When an O atom (bonded to 1 Ga and 2 Zn; 2.91 Å from the defect) at an O vacancy (charge +2; the missing O was bonded to 1 Ga and 2 Zn; nearest metals Ga at 1.8 Å, Zn at 2.1 Å, Zn at 2.5 Å, Zn at 3.2 Å and Zn at 3.6 Å) in amorphous Ga-Zn oxide (Ga:Zn = 1:5) is calculated with DFT-r2SCAN (remark: not checked against measurements; a learned potential made the glass; without the cell's charged background, about 0.2 eV higher per unit of positive charge; with the core hole its sign may differ), the initial-state chemical shift of the O 1s binding energy from its mean in the defect-free film is 0.09 eV and the O 1s binding energy shift without final-state effects, relative to the same atom in the absence of the defect is 0.23 eV.

When an O atom (bonded to 2 Ga and 1 Zn; 3.13 Å from the defect) (the higher in shift of 2 such) at an O vacancy holding two H (charge +2; as one H on metal and a hydroxyl; the missing O was bonded to 2 Ga and 2 Zn; nearest metals Ga at 1.9 Å, Zn at 1.9 Å, Ga at 2.4 Å, Zn at 2.5 Å and Zn at 3.3 Å) in amorphous GaZnO_x (Ga/Zn = 2/1) is calculated with DFT-r2SCAN (remark: not checked against measurements; a learned potential made the glass; without the cell's charged background, about 0.2 eV higher per unit of positive charge; with the core hole its sign may differ), the initial-state chemical shift of the O 1s binding energy from its mean in the defect-free film is -0.26 eV and the O 1s binding energy shift without final-state effects, relative to the same atom in the absence of the defect is -0.56 eV.

When an O atom (bonded to 2 In and 1 Ga; to 3 In and 1 Ga without the defect; 3.83 Å from the defect) at an O vacancy holding one H (charge -1; as H on metal; the missing O was bonded to 2 In and 2 Ga; nearest metals Ga at 1.6 Å, Ga at 1.7 Å, In at 2.5 Å, In at 2.9 Å and In at 3.5 Å) in a-In–Ga–Zn–O with cation ratio In:Ga:Zn = 3:2:1 is calculated with DFT-r2SCAN (remark: not checked against measurements; a learned potential made the glass; metals trap two of the electrons, and in HSE06 such forms are almost never as stable as charge +1; includes a lasting rearrangement of the glass; without the cell's charged background, about 0.2 eV higher per unit of positive charge; with the core hole its sign may differ), the initial-state chemical shift of the O 1s binding energy from its mean in the defect-free film is -0.17 eV and the O 1s binding energy shift without final-state effects, relative to the same atom in the absence of the defect is -0.32 eV.

We ran DFT-r2SCAN on an O atom (bonded to 2 In and 1 Zn; 2.43 Å from the defect) at interstitial H (charge -1; as H on metal; nearest metals Zn at 1.6 Å, Zn at 1.9 Å, In at 2.2 Å, Zn at 3.0 Å and In at 3.4 Å) in amorphous In-Zn oxide (In:Zn = 1:2) (remark: not checked against measurements; a learned potential made the glass; usually not the lowest form at this charge; without the cell's charged background, about 0.2 eV higher per unit of positive charge; with the core hole its sign may differ) and found that its initial-state chemical shift of the O 1s binding energy from its mean in the defect-free film is -0.04 eV and its O 1s binding energy shift without final-state effects, relative to the same atom in the absence of the defect is -0.02 eV.

When an O atom (bonded to 4 Ga; 3.25 Å from the defect) at an O vacancy holding one H (charge -1; as H on metal; the missing O was bonded to 3 Ga; nearest metals Ga at 2.0 Å, Ga at 2.0 Å, Ga at 2.6 Å, Ga at 2.7 Å and Ga at 3.0 Å) in a-Ga$_2$O$_3$ is calculated with DFT-r2SCAN (remark: not checked against measurements; a learned potential made the glass; metals trap two of the electrons; without the cell's charged background, about 0.2 eV higher per unit of positive charge; with the core hole its sign may differ), the initial-state chemical shift of the O 1s binding energy from its mean in the defect-free film is -0.15 eV and the O 1s binding energy shift without final-state effects, relative to the same atom in the absence of the defect is -0.04 eV.

We ran DFT-r2SCAN on an O atom (bonded to 3 Ga; 3.84 Å from the defect) at interstitial H (charge +1; as a hydroxyl; nearest metals Ga at 2.3 Å, Zn at 2.4 Å, Zn at 2.8 Å, Ga at 3.0 Å and Ga at 3.3 Å) in amorphous GaZnO_x (Ga/Zn = 5/1) (remark: not checked against measurements; a learned potential made the glass; without the cell's charged background, about 0.2 eV higher per unit of positive charge; with the core hole its sign may differ) and found that its initial-state chemical shift of the O 1s binding energy from its mean in the defect-free film is 0.14 eV and its O 1s binding energy shift without final-state effects, relative to the same atom in the absence of the defect is 0.26 eV.

We ran DFT-r2SCAN on an O atom (bonded to 1 Ga and 2 Zn; 3.43 Å from the defect) at interstitial H (charge -1; as H on metal; nearest metals Zn at 1.7 Å, Ga at 1.8 Å, Ga at 2.7 Å, Zn at 2.8 Å and Zn at 3.0 Å) in amorphous GaZnO_x (Ga/Zn = 1/2) (remark: not checked against measurements; a learned potential made the glass; usually not the lowest form at this charge; includes a lasting rearrangement of the glass; without the cell's charged background, about 0.2 eV higher per unit of positive charge; with the core hole its sign may differ) and found that its initial-state chemical shift of the O 1s binding energy from its mean in the defect-free film is -0.26 eV and its O 1s binding energy shift without final-state effects, relative to the same atom in the absence of the defect is -0.02 eV.

When an O atom (bonded to 3 In and 1 Zn; 2.51 Å from the defect) at an O vacancy with one H 2.2 Å away (charge -1; as H on metal; the missing O was bonded to 4 In; the metals nearest to the vacant site are In at 1.8 Å, In at 2.0 Å, In at 2.4 Å, In at 2.6 Å and In at 3.7 Å) in a-In–Ga–Zn–O with cation ratio In:Ga:Zn = 3:1:1 is calculated with DFT-r2SCAN (remark: not checked against measurements; a learned potential made the glass; it may ionize in a larger cell; metals trap two of the electrons, and in HSE06 such forms are almost never as stable as charge +1; without the cell's charged background, about 0.2 eV higher per unit of positive charge; with the core hole its sign may differ), the initial-state chemical shift of the O 1s binding energy from its mean in the defect-free film is -0.25 eV and the O 1s binding energy shift without final-state effects, relative to the same atom in the absence of the defect is -0.10 eV.

We ran PBEsol on HSE06 geometries on the model's only O atom bonded to two Al, one In and one Zn in the amorphous Al2O3 in a stack of a-Al$_2$O$_3$/a-InGa$_3$Zn$_2$O$_8$ stack (remark: atoms' shifts narrowly missed their lab check; one small model of the interface) and found that its oxygen 1s core-level binding-energy shift (initial state) from the average over the amorphous Al$_2$O$_3$ interior is 0.34 eV.

We ran DFT-r2SCAN on an O atom (bonded to 3 In; 3.42 Å from the defect) at interstitial H (charge +1; as a hydroxyl; nearest metals Zn at 2.3 Å, Zn at 2.4 Å, In at 2.6 Å, In at 2.8 Å and In at 2.9 Å) in amorphous In-Zn oxide (In:Zn = 1:3) (remark: not checked against measurements; a learned potential made the glass; without the cell's charged background, about 0.2 eV higher per unit of positive charge; with the core hole its sign may differ) and found that its initial-state chemical shift of the O 1s binding energy from its mean in the defect-free film is -0.24 eV and its O 1s binding energy shift without final-state effects, relative to the same atom in the absence of the defect is 0.28 eV.

We ran DFT-r2SCAN on an O atom (bonded to 2 Ga and 2 Zn; to 2 Ga and 1 Zn without the defect; 3.80 Å from the defect) at an O vacancy (charge +2; the missing O was bonded to 2 In, 1 Ga and 1 Zn; nearest metals Zn at 2.2 Å, In at 2.3 Å, In at 2.3 Å, Ga at 2.9 Å and Ga at 3.2 Å) in a-In–Ga–Zn–O with cation ratio In:Ga:Zn = 1:3:2 (remark: not checked against measurements; a learned potential made the glass; without the cell's charged background, about 0.2 eV higher per unit of positive charge; with the core hole its sign may differ) and found that its initial-state chemical shift of the O 1s binding energy from its mean in the defect-free film is 0.54 eV and its O 1s binding energy shift without final-state effects, relative to the same atom in the absence of the defect is 0.22 eV.

When an O atom (bonded to 3 In; 1.92 Å from the defect) at two interstitial H from a split H2 (charge 0; as one H on metal and a hydroxyl; the metals nearest to either H are In at 1.9 Å, In at 2.0 Å, In at 2.5 Å, In at 2.6 Å and In at 2.7 Å) in amorphous In-Ga-Zn oxide (In:Ga:Zn = 10:1:1) is calculated with DFT-r2SCAN (remark: not checked against measurements; a learned potential made the glass; with the core hole its sign may differ), the initial-state chemical shift of the O 1s binding energy from its mean in the defect-free film is -0.13 eV and the O 1s binding energy shift without final-state effects, relative to the same atom in the absence of the defect is 0.44 eV.